MgSnTe2 in R-3m was studied in r²SCAN, where its calculated band gap Eg equals 0.0 eV.